- RbNaTa2O6 (Fm-3m), cell parameters taken from KNaTa2O6: HSE06 average distance from each atom to its closest neighbor 2.147 angstrom, ⟨d⟩ from the Rb site to its 12 NNs 2.804 angstrom
- B1 CdSe, +2% biaxial strain parallel to (001), zero out-of-plane strain: PBEsol average distance from each atom to its closest neighbor 2.814 angstrom, minimum distance from Cd to its nearest neighbors 2.814 angstrom, maximum first-shell bond length around cadmium 2.870 angstrom
- LaV2CoIr (Cmcm), cell parameters taken from LaTi2CoIr: r2SCAN average distance from each atom to its closest neighbor 2.572 angstrom, ⟨d⟩ from the V site to its 4 NNs 2.431 angstrom
- perovskite-type RbTaO3, cell parameters taken from KTaO3: r2SCAN average distance from each atom to its closest neighbor 2.160 angstrom, ⟨d⟩ from the Rb site to its 12 NNs 2.821 angstrom
- VRh (P4/mmm), on the lattice of VPt: PBEsol average distance from each atom to its closest neighbor 2.668 angstrom, ⟨d⟩ from the Rh site to its 12 NNs 2.689 angstrom
- PdRu7Si4 (I-42m), cell parameters taken from PdPt7Si4: PBEsol average distance from each atom to its closest neighbor 2.446 angstrom, average first-shell bond length around the Ru site 2.673 angstrom
- Hf2TaV3N6 (R32), cell parameters taken from Hf2TaNb3N6: r2SCAN average distance from each atom to its closest neighbor 2.189 angstrom, ⟨d⟩ from the V site to its 6 NNs 2.175 angstrom
- RbC2N2Br (C2/m), -2.25% biaxial strain parallel to (001), zero out-of-plane strain: PBEsol average distance from each atom to its closest neighbor 1.620 angstrom, minimum distance from Br to its nearest neighbors 2.091 angstrom, maximum first-shell bond length around bromine 2.091 angstrom
- Tl4Pt2S2TeSe (Cm), cell parameters taken from Cs4Pt2S2TeSe: PBEsol average distance from each atom to its closest neighbor 2.693 angstrom, average first-shell bond length around the Tl site 3.607 angstrom
- BaCaAg2Te2F2 (P4mm), cell parameters taken from BaSrAg2Te2F2: r2SCAN average distance from each atom to its closest neighbor 2.714 angstrom, ⟨d⟩ from the Ca site to its 4 NNs 2.462 angstrom
- SrCu2O2 (I41/amd), +2% uniaxial strain along [001], other dimensions held: r2SCAN average distance from each atom to its closest neighbor 1.976 angstrom, minimum distance from Sr to its nearest neighbors 2.508 angstrom, maximum first-shell bond length around strontium 2.729 angstrom
- YRu2P2 (I4/mmm), cell parameters taken from ScRu2P2: r2SCAN average distance from each atom to its closest neighbor 2.441 angstrom, ⟨d⟩ from the Y site to its 16 NNs 3.044 angstrom
- V6Mo3MnCr2 (Cmmm), +2.4% strain along [010], no Poisson relaxation: r2SCAN average distance from each atom to its closest neighbor 2.557 angstrom, minimum distance from Mn to its nearest neighbors 2.537 angstrom, maximum first-shell bond length around manganese 2.574 angstrom
- BaPdSnSi2 (I4mm), sheared by +4.5% between the [001] and [110] axes: r2SCAN average distance from each atom to its closest neighbor 2.716 angstrom, minimum distance from Sn to its nearest neighbors 2.752 angstrom, maximum first-shell bond length around tin 2.827 angstrom
- ZrTa2C (Cmmm), +2% biaxial strain parallel to (001), zero out-of-plane strain: r2SCAN average distance from each atom to its closest neighbor 2.229 angstrom, minimum distance from C to its nearest neighbors 2.151 angstrom, maximum first-shell bond length around carbon 2.466 angstrom
- HgIn4Sb4S (R3m), +2% strain along [1-100], no Poisson relaxation: PBEsol average distance from each atom to its closest neighbor 2.737 angstrom, minimum distance from In to its nearest neighbors 2.493 angstrom, maximum first-shell bond length around indium 2.835 angstrom
- LaScNi4In2 (P-6m2), cell parameters taken from LaYNi4In2: r2SCAN average distance from each atom to its closest neighbor 2.657 angstrom, ⟨d⟩ from the Sc site to its 14 NNs 2.987 angstrom
- V3SnC2 (P63/mmc), on the lattice of V3AlC2: r2SCAN average distance from each atom to its closest neighbor 2.123 angstrom, ⟨d⟩ from the Sn site to its 12 NNs 2.840 angstrom
- EuAgTeF (P4/nmm), on the lattice of EuAgSeF: PBEsol average distance from each atom to its closest neighbor 2.617 angstrom, ⟨d⟩ from the Te site to its 4 NNs 2.792 angstrom
- Ca2BeN2 (I4/mmm), cell parameters taken from Sr2BeN2: r2SCAN average distance from each atom to its closest neighbor 1.923 angstrom, ⟨d⟩ from the Ca site to its 5 NNs 2.663 angstrom
- NaCaSb (F-43m), cell parameters taken from NaCaAs: r2SCAN average distance from each atom to its closest neighbor 2.997 angstrom, ⟨d⟩ from the Sb site to its 8 NNs 2.997 angstrom
- Hf3CN2 (Immm), on the lattice of Hf3BN2: r2SCAN average distance from each atom to its closest neighbor 2.294 angstrom, ⟨d⟩ from the C site to its 6 NNs 2.292 angstrom
- SrAlPt2Ga4 (Amm2), cell parameters taken from SrMgPt2Ga4: r2SCAN average distance from each atom to its closest neighbor 2.618 angstrom, ⟨d⟩ from the Al site to its 13 NNs 3.117 angstrom
- Li2BiIO6 (Fm-3m): HSE06 (remark: doubtful: two programs disagree under PBEsol) average distance from each atom to its closest neighbor 2.109 angstrom
- Y2HfZrN2O4 (C2), cell parameters taken from La2HfZrN2O4: r2SCAN average distance from each atom to its closest neighbor 2.191 angstrom, ⟨d⟩ from the Y site to its 5 NNs 2.384 angstrom
- BaCaF2Br2 (P4mm), cell parameters taken from BaSrF2Br2: r2SCAN average distance from each atom to its closest neighbor 2.766 angstrom, ⟨d⟩ from the Ca site to its 4 NNs 2.449 angstrom
- YSc5WO12 (P1), +2% biaxial strain parallel to (001), zero out-of-plane strain: r2SCAN average distance from each atom to its closest neighbor 2.027 angstrom, minimum distance from O to its nearest neighbors 1.913 angstrom, maximum first-shell bond length around oxygen 2.346 angstrom
- Sc3Se2S (Immm), +2% strain along [001], no Poisson relaxation: r2SCAN average distance from each atom to its closest neighbor 2.614 angstrom, minimum distance from Se to its nearest neighbors 2.689 angstrom, maximum first-shell bond length around selenium 2.887 angstrom
- CuC2N3 (Cmcm), +2% biaxial strain parallel to (010), zero out-of-plane strain: HSE06+D3 average distance from each atom to its closest neighbor 1.291 angstrom, minimum distance from Cu to its nearest neighbors 1.811 angstrom, maximum first-shell bond length around copper 1.811 angstrom
- Ba2HfS2Se2 (I4/mmm), +2.4% biaxial strain in the (001) plane, other dimensions held: HSE06 average distance from each atom to its closest neighbor 2.787 angstrom, minimum distance from S to its nearest neighbors 2.539 angstrom, maximum first-shell bond length around sulfur 2.539 angstrom
- Pb2Hg2Zn3Te7 (R3m), on the lattice of Cd2Hg2Zn3Te7: HSE06 average distance from each atom to its closest neighbor 2.707 angstrom, ⟨d⟩ from the Pb site to its 4 NNs 3.029 angstrom
- Mg2CdZnO4 (P-4m2), +1% strain along [001], no Poisson relaxation: r2SCAN average distance from each atom to its closest neighbor 2.009 angstrom, minimum distance from O to its nearest neighbors 1.980 angstrom, maximum first-shell bond length around oxygen 2.194 angstrom